First-principles data

Within HSE06, Li on Al's site next to a vacancy of N in wurtzite AlN (P63mc) (charge 0, spin 1/2, about Cs symmetry, nucleus: N with 4 Al at 1.85 to 1.91 Å, 1.85 Å from the atom with the most spin, mean of 2 alike, the higher in isotropic coupling's size of 2 such) is found to have a ¹⁴N isotropic hyperfine coupling constant of 6.37 MHz, a ¹⁴N anisotropic hyperfine constant b (A∥ = a + 2b) of 1.57 MHz, an e²Qq/h (¹⁴N) of 0.33 MHz, an EFG asymmetry parameter η of 0.50, a Voronoi atomic spin population ρ of 0.031 electrons and a s-orbital spin population in the atom's PAW sphere of 0.002 electrons. Within r2SCAN on HSE06 geometries, a boron–aluminum defect pair (B_N–Al_B) in h-boron nitride (at the measured lattice, charge +1, spin 1/2, about Cs symmetry, nucleus: N with 3 B at 1.45 Å, 3.13 Å from the atom with the most spin) (remark: in a test radical the isotropic part was over 25% off the all-electron value) is found to have a ¹⁴N isotropic hyperfine coupling constant of 2.99 MHz and a ¹⁴N anisotropic hyperfine constant b (A∥ = a + 2b) of 0.93 MHz. Within PBEsol on HSE06 geometries, a vacancy–zinc defect pair (V_Ga–Zn_Ga) in hexagonal gallium(III) nitride (charge -1, spin 3/2, about C1 symmetry, nucleus: N with 3 Ga at 1.93 Å, 3.6 Å from the atom with the most spin) is found to have a ¹⁴N isotropic hyperfine coupling constant of 7.75 MHz, a ¹⁴N anisotropic hyperfine constant b (A∥ = a + 2b) of 9.73 MHz, an e²Qq/h (¹⁴N) of 2.47 MHz and a Voronoi atomic spin population ρ of 0.653 electrons.